When the (101) facet of B3AsP2 (Cc, No. 9) is calculated with r2SCAN meta-GGA, the γ_surf is 1.91 J/m^2.
We ran DD-RSH-CAM with spin-orbit coupling on GeOF2 (Pnma, No. 62) and found that its computed E_g is 8.35 eV.
We ran r²SCAN+rVV10 on In2SiF6 (Fm-3m) and found that its bulk modulus B is 27 GPa.
We ran r2SCAN meta-GGA on the (101) surface of Ti2BiSb3 (Fmm2) and found that its γ_surf is 0.78 J/m^2.
When the (111) facet of YZrRh2 intermetallic (Amm2, No. 38) is calculated with r2SCAN meta-GGA, the γ_surf is 1.36 J/m^2.
We ran HSE06 hybrid DFT on PbMn13SeS13 (R3) and found that its formation energy per atom is -1.09 eV atom⁻¹.
We ran r²SCAN+U on thallium iron oxide (TlFeO3) (Pnma, No. 62) and found that its computed minimum direct energy gap is 1.07 eV.
When the (001) facet of niobium(IV) sulfide (I4/mcm, No. 140) is calculated with r2SCAN meta-GGA, the valence band maximum below the vacuum level is 6.18 eV.
We ran r²SCAN+rVV10 on the (10-3) facet of hafnium tritelluride (P2_1/m, No. 11) and found that its workfunction is 4.93 eV.
When hafnium tungsten aluminum carbide (Hf2W2AlC3) (P6_3/mmc, No. 194) is calculated with r2SCAN meta-GGA, the bulk modulus B is 240 GPa.
We ran GGA-PBEsol on potassium hafnium nitride (KHf2N3) (I4/mmm, No. 139) and found that its V/N is 15.1 Å^3/atom.
We ran r2SCAN meta-GGA on ordered TiSiSe0.8S0.2 (P4/n, No. 85) and found that its formation energy per atom is -0.96 eV atom⁻¹.
When plumbous iodide (I4_1/amd, No. 141) is calculated with r²SCAN+rVV10, the magnetic moment per atom is 0.00 μB/atom.
When SrHf2O5 (Amm2) is calculated with r2SCAN meta-GGA, the energy above the convex hull of competing phases is 102 meV atom⁻¹.
We ran r²SCAN+rVV10 on Cs6SnO (R3m) and found that its V/N is 53.9 Å^3/atom.
When lanthanum aluminum silicide (La2Al3Si3) (P3m1, No. 156) is calculated with r2SCAN meta-GGA, the magnetic moment per atom is 0.00 μB/atom.
When Li3In3SiTe4Se4 (Pc, No. 7) is calculated with HSE06 hybrid DFT, the computed E_g is 2.29 eV.
When interstitial H in Co2FeGa (Fm-3m) is calculated with r2SCAN meta-GGA, the Δμ_tot of the cell upon incorporation of a single H atom is 0.45 μB.
When Bi2Mg4O9 (Pbcn) is calculated with HSE06 hybrid DFT, the computed minimum direct energy gap is 2.71 eV.
When ordered KBaZr0.5Ti0.5TaO6 (R-3m, No. 166) is calculated with DD-RSH-CAM with spin-orbit coupling, the computed E_g is 4.61 eV.
We ran HSE06 hybrid DFT on SmZnAsO (R-3m, No. 166) (remark: 4f moments left out) and found that its magnetic moment per atom is 0.00 μB/atom.
We ran r2SCAN meta-GGA on neutral V_{Zn} in zinc silicon diphosphide (P-4m2, No. 115) (Zn-rich) and found that its E_f is 2.83 eV.
We ran RPA, on RPBE's structures on the (100) facet of rock-salt tantalum(IV) carbide (Fm-3m, No. 225) (sites: 1) and found that its O adsorption energy (RPA) is -0.45 eV.
When Mn2WAl intermetallic (Fm-3m, No. 225) is calculated with r2SCAN meta-GGA, the crystal density is 9.34 g/cm^3, the energy above the convex hull of competing phases is 93 meV atom⁻¹, the E_coh is 4.58 eV atom⁻¹ and the density of states at the Fermi energy is 0.38 per eV per atom.